## elementary step SiH3Cl* → SiH2Cl* + H* on the F-precovered (5.1 per nm²) Si-terminated IrSi(011) surface, axes b < a < c, periodic surface cell of 1.57 square nanometres
harmonic transition-state theory on RPBE//rev-vdW-DF2 results
remark: any barrier to entering the layer is left out
log10 of the probability of reaction per impinging gas molecule at 300 °C, provided the layer does not block it: -7.1